DFT results

## HfZrSi2O8 in I-4m2
PBE results
remark: doubtful: it includes the strain energy of another functional's geometry
energy of mixing from HfSiO4 and ZrSiO4 in the I41/amd structure: 0.293 meV/atom